Simulation summary

With AM05, we obtain for Nb₂AuC (R3̄m) (+1.5% isotropic strain within the (101̄0) plane) a DOS within ~0.2 eV of EF of 0.503 states/eV per atom and a mean magnitude of the group velocity on the Fermi surface of 4.670 10⁵ m/s.